Calculated properties

When the neutral W vacancy (next to 2 Ta and 6 W) in tetragonal TaW8 (No. 139) (27 atoms per supercell) is calculated with DFT-HSE06 (remark: doubtful), the electronic DOS in a window of about ±0.4 eV centered on the Fermi energy is 0.420 states/eV per atom.

When tetragonal TiVO4 (No. 109) is calculated with DFT-r2SCAN, the electronic DOS in a window of about ±0.4 eV centered on the Fermi energy is 0.283 states/eV per atom, the spin polarization near the Fermi level is 99.85 %, the largest local magnetic moment (spin contribution) is 1.054 μ_B and the mixing energy relative to VO2 and TiO2 in the P42/mnm structure is 21.64 meV per atom.

We ran optB88-vdW on substitutional In on the Al site in cubic Rh6Al2B (No. 225) (1 out of 8) and found that its electronic DOS in a window of about ±0.4 eV centered on the Fermi energy is 0.755 states/eV per atom.

We ran DFT-HSE06 on tetragonal Sc2AuAg3 (No. 99) and found that its electronic DOS in a window of about ±0.4 eV centered on the Fermi energy is 0.287 states/eV per atom.

When rhombohedral Pd3NiSe6 (No. 146) is calculated with DFT-PBEsol, the electronic DOS in a window of about ±0.4 eV centered on the Fermi energy is 0.524 states/eV per atom.

When Cu6ZnGa (P-6m2) is calculated with DFT-HSE06, the electronic DOS in a window of about ±0.4 eV centered on the Fermi energy is 0.229 states/eV per atom.

When substitutional P on the N site in tetragonal Ca4Sn2N (No. 141) (1 out of 4) is calculated with DFT-r2SCAN, the electronic DOS in a window of about ±0.4 eV centered on the Fermi energy is 0.460 states/eV per atom.

We ran DFT-r2SCAN on a neutral Co vacancy (15-fold site) in Co5Si3 (P63/mcm) (32-atom cell) and found that its electronic DOS in a window of about ±0.4 eV centered on the Fermi energy is 0.526 states/eV per atom, its spin polarization near the Fermi level is -41.64 %, its M_tot per cell is 17.05 μ_B and its largest local magnetic moment (spin contribution) is 1.440 μ_B.

We ran r2SCAN+SOC on the neutral Zr vacancy in orthorhombic ZrInSn (No. 63) (36 atoms per supercell) and found that its electronic DOS in a window of about ±0.4 eV centered on the Fermi energy is 0.446 states/eV per atom.

When substitutional Ag on the Ni site (9-fold site) in tetragonal Mg3TiNi4 (No. 123) (1 out of 16) is calculated with DFT-HSE06, the electronic DOS in a window of about ±0.4 eV centered on the Fermi energy is 0.431 states/eV per atom.

When tetragonal Fe7Ir (No. 123) is calculated with DFT-PBEsol, the electronic DOS in a window of about ±0.4 eV centered on the Fermi energy is 0.889 states/eV per atom, the spin polarization near the Fermi level is 19.65 % and the largest local magnetic moment (spin contribution) is 2.521 μ_B.

When substitutional Au on the Ti site in Cu3Au-type TiPt3 (doped with 25% gold) is calculated with DFT-r2SCAN, the electronic DOS in a window of about ±0.4 eV centered on the Fermi energy is 0.575 states/eV per atom.

We ran BLYP on monoclinic ordered Sn0.6Si0.4 (No. 8) and found that its electronic DOS in a window of about ±0.4 eV centered on the Fermi energy is 0.139 states/eV per atom.

When substitutional Ta on the Nb site in monoclinic NbVSb4 (No. 8) (1 out of 6) is calculated with rev-vdW-DF2, the electronic DOS in a window of about ±0.4 eV centered on the Fermi energy is 0.374 states/eV per atom.

When trigonal Ta4Al2CN (No. 164) is calculated with vdW-DF3-opt1, the electronic DOS in a window of about ±0.4 eV centered on the Fermi energy is 0.310 states/eV per atom.

When the neutral Ti vacancy (site 1 of 3) in monoclinic MgTi5Ni6 (No. 12) (24 atoms per supercell) is calculated with DFT-PBEsol, the electronic DOS in a window of about ±0.4 eV centered on the Fermi energy is 0.921 states/eV per atom.